Calculated properties

## an O vacancy in amorphous In-Ga-Zn oxide (In:Ga:Zn = 1:1:4), 156-atom sample no. 4
HSE06 + transition-state theory with r2SCAN prefactors results
remark: a learned potential made the glass; not checked against measurements; the highest saddle's energy is only estimated
log10 D (cm²/s) at 100 °C, EF at the CBM, with trapping in charge state 0: -21.2
log10 D (cm²/s) at 200 °C, EF at the CBM, with trapping in charge state 0: -16.9
log10 D (cm²/s) at 300 °C, EF at the CBM, with trapping in charge state 0: -14.1
log10 D (cm²/s) at 400 °C, EF at the CBM, with trapping in charge state 0: -12.1

## α-cristobalite SiO2(101) with 4.9 single silanols per nm², reaction O-ZrCl3* + H → O-ZrCl2* + HCl (ligand's removal by a hydrogen atom; following O-H* + ZrCl4 → O-ZrCl3* + HCl; the grafted Zr is bonded to one O and one OH of the surface), 1.63 nm² cell
r2SCAN+rVV10 results
ZPVE correction to ΔE‡ referenced to the adsorbed reactants: 0.01 eV
ΔZPE (separated reactants → transition state): 0.03 eV
change in zero-point energy from isolated reactants to isolated products: 0.14 eV

## zircon-type ZrSiO4, F-H pair (F_O–H_i), charge -1, C1 symmetry, local vibrational mode: the highest of 4, mainly a stretch of Si-H
PBEsol at r2SCAN's lattice results
harmonic vibrational frequency: 2135 cm^-1

## MeOH adsorbed on β-Si3N4(0001) with 6.0 F and 6.0 NH per nm², molecular adsorption, coverage 0.67 nm⁻²
r2SCAN+rVV10 results
energy cost of deforming the surface to its adsorbed geometry: 0.06 eV
molecular deformation energy on adsorption: 0.01 eV
interaction energy between the deformed adsorbate and the deformed surface: -0.60 eV
nonlocal dispersion contribution to the adsorption energy: -0.17 eV
zero-point vibrational energy difference upon adsorption: 0.05 eV
highest harmonic wavenumber of the adsorbate: 3787 cm^-1